DFT results

Within a mean-field microkinetic model on rev-vdW-DF2 (worse than guessing on published processes), Rh thermal ALD on Rh(111) (precursor: Rh(C5H4Et)(CO)2, reactant: H2O2) (doses: 10 Pa for 2 s then 100 Pa for 10 s, with 5 s purges) (remark: this model missed its lab check; the model has no sink for the precursor's carbon, so any that stays limits growth; rests on which adsorbates are assumed to crowd each other; the precursor may go on decomposing, so the real window may end far lower; the film may be impure; by-products leave only because the model's crowding weakens their binding) is found to have a T_min of the ALD window (scan range 50–400 °C) of 225 °C.